Calculated properties

Calculations on diffusion of F along the (11-24)[1-100] symmetric tilt GB in hcp Ru with RPBE (remark: the same calculation in r2SCAN missed its lab check) yield a Q ∥ [1-100] (incl. any defect formation) of 1.27 eV, a Q ∥ [22-4-3] (incl. any defect formation) of 1.21 eV, an activation energy difference relative to bulk diffusion, along the easiest direction of -0.74 eV and a Qgb − Qv + E_seg (minimum over directions, E_seg < 0 for segregation) of -2.50 eV.